{"compound": "Na", "space_group": "Im-3m", "system": "biaxially strained by +0.5% in the (110) plane", "method": "GGA-PBEsol", "remark": "doubtful", "mean distance to the nearest neighbour [Å]": 3.604, "shortest distance from Na to its first shell of neighbours [Å]": 3.604, "longest distance from Na to its first shell of neighbours [Å]": 3.631}
{"compound": "zinc-blende AlAs", "system": "+2.25% strain along [111], no Poisson relaxation", "method": "GGA-PBEsol", "mean distance to the nearest neighbour [Å]": 2.472, "shortest distance from Al to its first shell of neighbours [Å]": 2.472, "longest distance from Al to its first shell of neighbours [Å]": 2.494}
{"compound": "BaGaSiH", "space_group": "Cm", "method": "GGA-PBEsol", "remark": "doubtful", "mean distance to the nearest neighbour [Å]": 2.123, "mean distance from Ga to its nearest neighbour [Å]": 1.740}
{"compound": "NbGe3", "space_group": "I4/mmm", "system": "using the NbGa3 cell parameters", "method": "GGA-PBEsol", "mean distance to the nearest neighbour [Å]": 2.668, "mean distance from the Ge site to its 12 nearest neighbours [Å]": 2.806}
{"compound": "LuNi2Sn", "space_group": "Fm-3m", "system": "using the LuPd2Sn cell parameters", "method": "GGA-PBEsol", "mean distance to the nearest neighbour [Å]": 2.868, "mean distance from the Ni site to its 8 nearest neighbours [Å]": 2.868}
{"compound": "T2-MgAl2C2", "space_group": "P-3m1", "system": "(11-20) in-plane biaxial strain of +1.6%, no out-of-plane cell relaxation", "method": "GGA-PBEsol", "mean distance to the nearest neighbour [Å]": 2.116, "shortest distance from C to its first shell of neighbours [Å]": 2.016, "longest distance from C to its first shell of neighbours [Å]": 2.216}
{"compound": "IrAg", "space_group": "P-6m2", "system": "using the IrCu cell parameters", "method": "GGA-PBEsol", "mean distance to the nearest neighbour [Å]": 2.627, "mean distance from the Ag site to its 12 nearest neighbours [Å]": 2.640}
{"compound": "CrB-type NbB", "space_group": "Cmcm", "system": "+1% uniaxial strain along [010], other dimensions held", "method": "GGA-PBEsol", "mean distance to the nearest neighbour [Å]": 2.138, "shortest distance from B to its first shell of neighbours [Å]": 1.876, "longest distance from B to its first shell of neighbours [Å]": 1.876}
{"compound": "hexagonal close-packed Zn", "system": "(0001) in-plane biaxial strain of +2.4%, no out-of-plane cell relaxation", "method": "GGA-PBEsol", "mean distance to the nearest neighbour [Å]": 2.697, "shortest distance from Zn to its first shell of neighbours [Å]": 2.697, "longest distance from Zn to its first shell of neighbours [Å]": 2.806}
{"compound": "GaAlN2", "space_group": "R-3m", "system": "+1.6% strain along [0001], no Poisson relaxation", "method": "GGA-PBEsol", "mean distance to the nearest neighbour [Å]": 2.064, "shortest distance from N to its first shell of neighbours [Å]": 2.050, "longest distance from N to its first shell of neighbours [Å]": 2.109}
{"compound": "full-Heusler TiNi2Sn", "system": "using the ScNi2Sn cell parameters", "method": "GGA-PBEsol", "mean distance to the nearest neighbour [Å]": 2.675, "mean distance from the Ti site to its 8 nearest neighbours [Å]": 2.675}
{"compound": "CaGaSiH", "space_group": "P3m1", "system": "biaxially strained by -3% in the (0001) plane", "method": "GGA-PBEsol", "remark": "doubtful", "mean distance to the nearest neighbour [Å]": 2.035, "strain normal to the (0001) plane [%]": 2.200}
{"compound": "Na2Zn", "space_group": "I4/mcm", "system": "using the Na2Au cell parameters", "method": "GGA-PBEsol", "mean distance to the nearest neighbour [Å]": 2.964, "mean distance from the Zn site to its 10 nearest neighbours [Å]": 3.001}
{"compound": "ScAuGe", "space_group": "P63mc", "system": "(0001) in-plane biaxial strain of -4.5%, no out-of-plane cell relaxation", "method": "GGA-PBEsol", "mean distance to the nearest neighbour [Å]": 2.558, "shortest distance from Ge to its first shell of neighbours [Å]": 2.471, "longest distance from Ge to its first shell of neighbours [Å]": 3.134}
{"compound": "FeSe2", "space_group": "Pnnm", "system": "on the lattice of FeTe2", "method": "GGA-PBEsol", "mean distance to the nearest neighbour [Å]": 2.506, "mean distance from the Se site to its 3 nearest neighbours [Å]": 2.539}
{"compound": "ZrNb2C", "space_group": "P63/mmc", "system": "using the TiNb2C cell parameters", "method": "GGA-PBEsol", "mean distance to the nearest neighbour [Å]": 2.359, "mean distance from the Zr site to its 12 nearest neighbours [Å]": 3.024}